SiGe3S4Se4 (Imm2) / r2SCAN+D3(BJ) / avg. distance from Ge to its 4 NNs 2.296 Å
Si6CSn3Ge2 (#5) / r²SCAN / avg. distance from Ge to its 4 NNs 2.467 Å / avg. distance from Sn to its 4 NNs 2.555 Å
Sc2SnGeO7 (Cm) / HSE06 / avg. distance from Ge to its 4 NNs 1.752 Å / avg. distance from Sn to its 4 NNs 1.952 Å
Ba2GeTe4 (#11) / HSE06 / avg. distance from Ge to its 4 NNs 2.574 Å
CaZrGe2O7 (C2) / r²SCAN / avg. distance from Ge to its 4 NNs 1.751 Å
Si5Ge3 (#1) / r²SCAN / avg. distance from Ge to its 4 NNs 2.434 Å
Al2Cd2SiGeN6 (#1) / HSE06 / avg. distance from Ge to its 4 NNs 1.856 Å
SnGe4O9 (#5) / r²SCAN / avg. distance from Ge to its 4 NNs 1.783 Å
AlGe3C3N (Pm) / HSE06 / avg. distance from Ge to its 4 NNs 1.954 Å
Sn2Si5Ge (Pm) / r²SCAN / avg. distance from Ge to its 4 NNs 2.473 Å / avg. distance from Si to its 4 NNs 2.456 Å
Pt2Sr2Si3Ge3 (#5) / r²SCAN / avg. distance from Ge to its 4 NNs 2.605 Å / avg. distance from Si to its 4 NNs 2.526 Å
SiGeO4 (#1) / r²SCAN / avg. distance from Ge to its 4 NNs 1.736 Å